| compound | symmetry | system | theory | remark | result | experimental value |
|---|---|---|---|---|---|---|
| monoclinic ordered Cd₀.₂Hg₀.₈Se₀.₃S₀.₁Te₀.₆ | No. 6 | - | DFT (r2SCAN) | - | average distance between Se and its 4 nearest neighbours 2.721 angstrom; average distance between S and its 4 nearest neighbours 2.645 angstrom | - |
| CsPbInCl6 | P312 | - | DFT (LDA) | - | calculated bandgap energy 3.17 eV | - |
| trigonal ordered Hf₀.₅Zr₀.₅Sb₀.₅As₀.₅(112̄0) | No. 164 | film thickness 3.9 Å | rev-vdW-DF2 | doubtful: it includes the strain energy of another functional's geometry | specific surface energy 1.19 J m-2 | - |
| trigonal Ga₄In₂N₅As | No. 143 | - | DFT (r2SCAN) | - | a 5.958 angstrom; lattice parameter c 5.530 angstrom | - |
| tetragonal Pt₄RhV₅ | No. 123 | - | DFT-PBEsol | - | DOS near EF (about ±0.2 eV) 0.777 states/eV per atom | - |
| hexagonal Cu₂BaSi | No. 194 | - | HSE12s | - | DOS near EF (about ±0.2 eV) 0.321 states/eV per atom | - |
| monoclinic ordered W₀.₇₅Mo₀.₂₅Ge₀.₅Si₁.₅ | No. 12 | V_{Ge} (q = 0), 36-atom simulation cell | DFT (r2SCAN) | - | average displacement of first-nearest-neighbor atoms away from the defect site -0.045 angstrom; largest atomic shift in the host crystal 0.174 angstrom | - |
| tetragonal Sn₂Rh₂Sr(100) | No. 129 | film thickness 4.5 Å | optB88-vdW | - | E_vac − EF 3.58 eV | - |
| MgBe2N2 | P-3m1 | neutral Mg vacancy, 45-atom cell, from the pure elements | PET-OMat-S (machine-learned potential) | - | defect formation enthalpy ΔHf 3.96 eV | - |
| orthorhombic PdRbCsS₂(010) | No. 44 | film thickness 11.0 Å | r2SCAN+SOC | - | ionization potential 3.94 eV | - |
| alpha-As2Te3 | C2/m | - | HSE06+D3(BJ) | - | calculated widest DOS gap near the Fermi level EF 0.723 eV; calculated energy gap between occupied and unoccupied states 0.723 eV | band gap 1.0 eV (monoclinic, 0 K) |
| orthorhombic cobalt phosphoselenide | No. 29 | - | r2SCAN+rVV10 | - | E_f -0.50 eV per atom | - |
| rhombohedral HgCaO₂(112̄0) | No. 166 | film thickness 3.6 Å | hybrid DFT (HSE06) | - | mean nearest-neighbor separation 2.005 angstrom; extent of the slab's atomic coordinates along the surface normal 2.015 angstrom; minimum distance between any two atoms 1.942 angstrom | - |
| gallium arsenide | - | Cl_{As}, 1/27 substitution | hybrid DFT (HSE06) | doubtful: it includes the strain energy of another functional's geometry | ΔE_sub 1.99 eV | - |
| Co2Al5 | R-3m | (11-20) surface, 6.9 Å film | DFT-PBEsol | - | specific surface energy 1.64 J m-2 | - |
| hexagonal Cu₁₅Ni | No. 187 | Oᵢ (q = 0), 48-atom simulation cell | DFT (LDA) | - | DOS near EF (about ±0.4 eV) 0.350 states/eV per atom | - |